Q: What does r²SCAN+rVV10 on rescaled r²SCAN geometries give for F trapped at a vacancy in V (Im-3m) (F next to 5 V, including the vacancy's formation, F taken from F2 gas) (remark: not checked against measurements; run without spin, though r2SCAN would give the crystal moments)?
A: The solution energy without ZPE correction is -1.21 eV and the solution energy E$_{sol}$ with r²SCAN ZPE is -1.18 eV.

Q: What does r2SCAN meta-GGA give for an O atom (bonded to 3 In at 2.02 to 2.11 Å) in amorphous 3:1:1 indium-gallium-zinc oxide (defect-free, melt-quenched sample 7) (remark: such values missed their lab check; a learned potential made the glass)?
A: The electric quadrupole coupling constant C_Q of the O-17 nucleus is 5.02 MHz and the quadrupole asymmetry parameter η is 0.76.

Q: What does r²SCAN on HSE06 geometries give for N on O's site next to Zn on Al's site in alpha-Al2O3 (R-3c) (charge 0, spin 1, about C1 symmetry, nucleus: O with 3 Al at 1.83 to 1.93 Å and 1 Zn at 2.14 Å, 2.68 Å from the atom with the most spin)?
A: The ¹⁷O NQCC is 1.98 MHz and the Voronoi atomic spin population ρ is 0.079 electrons.

Q: What does r²SCAN+rVV10 give for a wurtzite ZnO(0001) thin-film capacitor with its top and bottom Ag(111) electrodes shorted together (t$_{FE}$ = 8 cation layers, Ag (fcc) strained to the FE, abrupt interfaces, single domain, P pointing toward higher layer numbers) (remark: not checked against measurements)?
A: The average cation Bader charge in cation layer 7 is 1.26 e and the average cation Bader charge in cation layer 8 is 1.08 e.

Task: estimate the r²SCAN+rVV10 result for the Mo/o-HfO$_2$/Mo stack in short circuit ((001)-oriented Pca2_1 film, (110)-oriented metal) (8 cation planes thick, bcc Mo strained to fit the film, abrupt single-domain model, polarization counted from cubic fluorite, with 1/2 O added and 1/2 H added for each outermost cation at its top interface, polarized toward the top interface, at the interface that the polarization points away from) (remark: not checked against measurements).
Answer: out-of-plane separation Δz between the film's outermost cations and the electrode's terminating plane 2.78 Å, out-of-plane buckling of the electrode's atomic layer adjacent to the film 0.27 Å, net charge of the nearer electrode half by Bader partitioning, normalised to interface area 3.01 e/nm², mean QTAIM charge of the outermost O atoms in the film -1.25 e and maximum vertical offset Δz of the film's O from its outermost cations (positive toward the electrode) 1.47 Å

Task: estimate the r2SCAN meta-GGA result for an In atom (bonded to 5 O; 3.65 Å from the defect) at two interstitial H from a split H2 (charge 0; as one H on metal and a hydroxyl; the metals nearest to either H are Zn at 1.6 Å, Ga at 2.4 Å, Zn at 2.5 Å, Ga at 2.6 Å and Zn at 2.7 Å) in amorphous InGaZnO4 of low density (5.53 g/cm³) (remark: not checked against measurements; a learned potential made the glass; with the core hole its sign may differ).
Answer: ΔE$_B$(In 1s, initial state) with respect to the pristine-film In average -0.16 eV and initial-state contribution to the In 1s binding energy shift, referenced to the same atom with no defect present -0.21 eV

Task: estimate the optB88-vdW//rev-vdW-DF2 result for (CH3)2NNH2* decomposition into N(CH3)2* and NH2* on the Ru(0001) surface carrying 0.6 cymene per nm² (1.59 nm² cell, cymene: p-cymene) (remark: the same calculation in rev-vdW-DF2 missed its lab check on clean surfaces' barriers).
Answer: activation energy from the adsorbed reactant 0.29 eV

Q: What does r²SCAN+rVV10 give for MoF6 adsorbed on bare bixbyite Y2O3(111) (coverage 0.52 per nm², intact) (remark: not checked against measurements; at best metastable, as a reacted form is lower in r2SCAN+rVV10)?
A: The energy of adsorption, negative when adsorption is favorable is -3.32 eV.